Simulation summary

## potassium orthosilicate (K₄SiO₄) (space group P2₁/c)
r2SCAN results
remark: without LO-TO splitting
highest zone-center phonon frequency: 898 cm⁻¹

## BaS₂O₃ (space group Pnma)
HSE06 results
remark: without LO-TO splitting
highest zone-center phonon frequency: 1191 cm⁻¹

## potassium iodate (KIO₃) (space group Pna2₁)
r2SCAN results
remark: without LO-TO splitting
highest zone-center phonon frequency: 805 cm⁻¹

## actinium oxybromide (AcOBr) (space group P4/nmm)
PBEsol results
remark: without LO-TO splitting
highest zone-center phonon frequency: 425 cm⁻¹

## CsZnF3 (space group P63/mmc)
r2SCAN results
remark: without LO-TO splitting
highest zone-center phonon frequency: 437 cm⁻¹

## Mg₂Te₃O₈ (space group C2/c)
HSE06 results
remark: without LO-TO splitting
highest zone-center phonon frequency: 804 cm⁻¹

## CuGaCl₄ (space group P4̄2c)
r2SCAN results
remark: without LO-TO splitting
highest zone-center phonon frequency: 384 cm⁻¹

## thallium fluoride-II
r2SCAN+rVV10 results
remark: without LO-TO splitting
highest zone-center phonon frequency: 222 cm⁻¹